DFT results

With TPSS, we obtain for tetragonal Ca2ZnN2 (space group #139) a m_h* (harmonic average over directions) of 0.782 mₑ. Calculations on tetragonal NbCo2Al (space group #123) with LDA yield a mean density of states in a window of roughly ±0.2 eV centred on E_F of 0.692 states/eV per atom and an average Fermi velocity of 4.046 10⁵ m/s.